Calculated properties

- bare Ru(0001), reaction toluidine → C7H8N* + H* (by C-H scission; toluidine = p-toluidine), 1.01 nm² cell: r2SCAN+rVV10 C-H distance at the transition state (a bond that the reaction breaks) 1.45 Å, lower bound on the transition state's imaginary frequency 923 cm-1, zero-point correction to the transition-state energy (relative to the separated reactants) -0.20 eV
- C (Fd3̄m), vacancy–aluminum complex (V_C–Al_C), in its lowest form at each charge: r²SCAN relaxation volume (charge -2, Fermi level at the valence band top) 5.0 Å³, relaxation volume (charge -2, Fermi level at the conduction band bottom) 3.3 Å³, slope of the formation energy with tensile biaxial strain in the (001) plane (charge -2, Fermi level at the valence band top, minimum over orientations) -289 meV/%, slope of the formation energy with tensile biaxial strain in the (001) plane (charge -2, Fermi level at the valence band top, maximum over orientations) -229 meV/%, slope of the formation energy with tensile strain under uniaxial stress along [110] (charge -2, Fermi level at the valence band top, minimum over orientations) -297 meV/%, slope of the formation energy with tensile strain under uniaxial stress along [110] (charge -2, Fermi level at the valence band top, maximum over orientations) 13 meV/%